compound & space group & system & method & distance from Bi to its farthest first-shell neighbor [Å] & volumetric change [%] \\
\hline
Sr2ZnPBi & Cmc21 & at 2 GPa & r2SCAN & 3.368 & -4.458 \\